At the SevenNet-0+D3(BJ) (machine-learned potential) level, In2Ga3N5 (R3m) (-3.6% biaxial strain in the (0001) plane) shows an energy relative to the unstrained cell of 35.08 meV/atom and a mean in-plane stress, positive in tension of -12.51 GPa.